Calculated properties

Ti2CS MAX phase was studied in SCAN, where its density of states within about 0.4 eV of the Fermi energy equals 0.303 states/eV per atom.